Computed values

1. Na<sub>5</sub>CoO<sub>4</sub> (Pbca, orthorhombic): r²SCAN+U net magnetic moment 0.00 μB per atom
2. LaCu3Pd4O12 (Im-3): r²SCAN+U net magnetic moment 0.16 μB per atom